Simulation summary

antiparallel CdBr2 homobilayer with the stacking sequence AbC AcB, bottom-up stacking notation, uppercase anions by HSE06 on r2SCAN+rVV10 geometries (remark: not checked against measurements) → valence band maximum relative to the vacuum above (at Γ) -7.990 eV, share of the valence band maximum on layer 1 from the bottom 47 %, share of the valence band maximum on layer 2 from the bottom 53 %, conduction band minimum relative to the vacuum above (at Γ) -3.683 eV, share of the conduction band minimum on layer 1 from the bottom 51 %, share of the conduction band minimum on layer 2 from the bottom 49 %
parallel bilayer of Bi2Te3 in AbCaB AbCaB stacking, bottom-up stacking notation, uppercase anions by optB86b-vdW (remark: not checked against measurements) → valence band maximum relative to the vacuum above -5.245 eV, conduction band minimum relative to the vacuum above -4.527 eV